Computed values

Calculations on a W atom (in F5W; bonded to 5 F, and to O of the surface) of the adsorbed product of the step WF6 → WF5* + F* on pristine wurtzite ZnO(10-10) (at a coverage of 0.75/nm²) with r2SCAN+rVV10 (remark: the product may have lower forms) yield a minimum W–F bond length of 1.83 Å, a longest W-F bond distance of 1.95 Å, an interatomic distance of the W-O bond (adsorbate to substrate) of 1.81 Å and a height h above the top non-H atom of the adsorbate-free slab of 2.0 Å.
Calculations on a W atom (in F5W; bonded to 5 F, and to 2 N of the surface) of reacted WF6 (split into F5H2NW (with NH2 from the slab, on N) and F (on Al)) on AlN(10-10) with one NH2 on each surface Al atom and one H on each surface N atom (at a coverage of 1.08/nm²) with r2SCAN+rVV10 (remark: other products may be lower) yield a minimum W–F bond length of 1.87 Å, a longest W-F bond distance of 1.97 Å, a shortest W(adsorbate)–N(surface) bond length of 1.95 Å, a longest W–N bond length to the surface of 2.26 Å and a height h above the top non-H atom of the adsorbate-free slab of 1.8 Å.